DFT results

Task: estimate the r²SCAN result for CoNi$_3$Ge$_2$Si$_2$ (space group Amm2).
Answer: DOS near E$_F$ (about ±0.4 eV) 0.237 states/eV per atom

Q: What does r2SCAN+D3(BJ) give for a neutral vacant aluminum site (next to 3 As and 1 P) in ordered AlP$_{0.5}$As$_{0.5}$ (space group Pca2$_1$) (32-atom supercell, referenced to the pure elements) (remark: doubtful: it includes the strain energy of another functional's geometry)?
A: The defect formation energy is 3.7 eV.

Task: estimate the r2SCAN+SOC result for Mg$_2$LaPd$_2$ (space group I4/mmm).
Answer: calculated band gap E$_g$ 0.0 eV

Q: What does PBEsol give for SnGeSiO$_6$ (space group P312)?
A: The E$_{form}$ is -2.1 eV atom⁻¹.

Task: estimate the PBEsol result for Pb substituting for Sn (site 1 of 3) in Zn3Al2Sn3N8 (space group Pm) (1 in 6).
Answer: substitution energy E$_{sub}$ 1.8 eV

Q: What does HSE06 give for a neutral vacant oxygen site (site 3 of 3) in MgNb$_2$O$_6$ (space group P2$_1$/c) (36-atom supercell, referenced to the pure elements) (remark: doubtful: it includes the strain energy of another functional's geometry)?
A: The defect formation energy is 6.7 eV.

Task: estimate the HISS result for ordered In$_{0.5}$Ga$_{0.5}$O (space group R$\bar{3}$m).
Answer: cell volume per atom 12 Å³ per atom

Q: What does PBEsol+DMFT give for the Pt$_2$Ni (001) surface (space group I4/mmm) (thickness t = 5.5 Å)?
A: The maximum long-time d-shell magnetic moment in the paramagnetic phase is 0.461 μ_B, the largest instantaneous d-shell magnetic moment is 1.092 μ_B and the effective mass enhancement is 1.449.

Q: What does LAK give for an arsenic-on-germanium substitution in ScGe (space group Cmcm) (As doping level: 25%)?
A: The DOS near E$_F$ (about ±0.4 eV) is 0.398 states/eV per atom.

Q: What does PBEsol give for a neutral Ga-on-N antisite (next to 1 Ga) in Ca2InGaN2 (space group P4mm) (24-atom cell)?
A: The DOS near E$_F$ (about ±0.4 eV) is 0.229 states/eV per atom.

Task: estimate the HSE06 result for the (100) surface of CaCoMnGe2 (space group I-4m2) (5.9 Å film).
Answer: DOS near E$_F$ (about ±0.2 eV) 0.240 states/eV per atom and largest local magnetic moment (spin contribution) 3.841 μ_B

Task: estimate the BEEF-vdW result for an indium-on-gallium substitution (site 2 of 3) in Sr$_2$AgGa$_4$Ge$_3$ (space group C222) (substitution level 1/12) (remark: doubtful: it includes the strain energy of another functional's geometry).
Answer: substitution energy E$_{sub}$ 0.4 eV

Q: What does SevenNet-0 (machine-learned potential) give for the Ca$_8$PtIn$_2$ (001) surface (space group C2/m) (thickness t = 13.5 Å)?
A: The surface energy is 0.4 J/m².

Task: estimate the r²SCAN result for a neutral Se-on-S antisite (site 2 of 3) in Zn7S6Se (space group Imm2) (28-atom cell).
Answer: mean radial shift ⟨Δr⟩ of the defect's first neighbours (negative if inward) 0.084 Å and largest host-atom relaxation distance 0.095 Å

Q: What does HSE06 give for Y2Ir3Rh (space group R-3m)?
A: The cell volume per atom is 18 Å³ per atom.

Task: estimate the r²SCAN result for the (11-20) surface of NaCrSe2 (space group R3m) (7.4 Å film).
Answer: mean NN distance 2.552 Å, height difference between the highest and lowest nuclei in the film 5.798 Å and smallest interatomic separation 2.409 Å

Task: estimate the r²SCAN result for the RbAuSeS$_2$ (100) surface (space group C2/c) (thickness t = 9.1 Å) (remark: doubtful: the cells may differ in a second way, such as a distortion that only some of them made, so their differences needn't come from the stated change).
Answer: VBM depth below vacuum 4.9 eV

Q: What does r²SCAN give for MgNi$_4$P$_2$ (space group P4$_2$/mnm)?
A: The lattice parameter along the a axis is 6.963 Å and the c-axis lattice parameter is 3.472 Å.

Q: What does PET-OMAD-S (machine-learned potential) give for La$_2$CuSi (space group R3m) (remark: doubtful: it relaxed to a cell whose proportions differ from the given one's by over 8%)?
A: The c$_{44}$ is 25.28 GPa, the VRH Poisson's ratio is 0.296, the polycrystalline P-wave velocity is 3.752 km s⁻¹, the aggregate shear-wave velocity V$_S$ is 2.018 km s⁻¹ and the elastic-constant Debye temperature T$_D$ is 240.6 K.

Q: What does LDA give for the BaAl$_2$S$_4$ (100) surface (space group I422) (thickness t = 11.5 Å)?
A: The CBM depth below vacuum is 3.1 eV.

Task: estimate the HSE06 result for the (001) surface of BaIrAs2 (space group Cmcm) (4.5 Å film) (remark: doubtful).
Answer: electron work function 2.9 eV

Task: estimate the HSE06 result for the ScAuSn (10$\bar{1}$0) surface (space group P6$_3$mc) (thickness t = 15.7 Å) (remark: doubtful: it includes the strain energy of another functional's geometry).
Answer: surface energy 1.4 J/m²

Q: What does r2SCAN+rVV10 give for a sheet of ZrOTe (space group P4/nmm) (2 layers)?
A: The cleaving energy is 0.4 J/m².

Task: estimate the HSE03 result for the CaAg$_2$ZnF$_8$ (010) surface (space group C2/m) (thickness t = 10.3 Å) (remark: doubtful: it includes the strain energy of another functional's geometry).
Answer: surface energy 0.2 J/m²

Task: estimate the r²SCAN result for the LuNi (010) surface (space group Pnma) (thickness t = 4.0 Å).
Answer: surface energy 1.5 J/m²

Q: What does PBEsol give for a lithium-on-copper substitution in Au$_3$Cu$_2$ (space group I4/mmm) (substitution level 1/10)?
A: The substitution energy E$_{sub}$ is -1.0 eV.

Task: estimate the r2SCAN+rVV10 result for a gallium-on-gold substitution in RhNiAuIn (space group F$\bar{4}$3m) (substitution level 1/8).
Answer: substitution energy E$_{sub}$ -1.5 eV

Q: What does r²SCAN give for a neutral vacant palladium site (next to 6 Bi) in BaPd$_2$Bi$_3$ (space group R$\bar{3}$m) (24-atom supercell, referenced to the pure elements)?
A: The defect formation energy is 1.4 eV.

Q: What does optPBE-vdW give for Te substituting for As (4-fold site) in Ca2AgCu4As3 (space group C222) (1 in 9) (remark: doubtful: it includes the strain energy of another functional's geometry)?
A: The substitution energy E$_{sub}$ is 0.0 eV.

Q: What does PBEsol give for a film, in (10$\bar{1}$0) orientation, of Mg$_6$MnGa$_2$ (thickness: approx. 14 Å, indexing: ordered cell, substitution: Al for outermost Ga)?
A: The magnetization M is 0.4 μB per atom.

Q: What does HSE06 give for the ordered In$_{0.4}$Al$_{0.6}$P (100) surface (space group C2) (thickness t = 4.4 Å)?
A: The calculated band gap E$_g$ is 1.3 eV.

Q: What does LDA give for Bi8Te9S3 (space group Pm) (remark: doubtful: it includes the strain energy of another functional's geometry)?
A: The excess enthalpy over a mechanical mixture of Pnma Bi$_2$S$_3$ and Pnma Bi$_2$Te$_3$ is 32.52 meV atom⁻¹.